ordered Zn<sub>0.5</sub>Cd<sub>0.5</sub>SbTe<sub>2</sub>Cl [#12]
functional: r2SCAN
formation energy: -0.46 eV per atom

Ag4Cu [C2/m]
functional: PBEsol
formation energy: 0.04 eV per atom

ordered ZnCuSn<sub>1.5</sub>Si<sub>0.5</sub>P<sub>4</sub> [#5]
functional: r2SCAN
formation energy: -0.16 eV per atom

Nb1 Pb1 Sn1 [#9]
functional: optB88-vdW
remark: doubtful: it includes the strain energy of another functional's geometry
formation energy: 0.02 eV per atom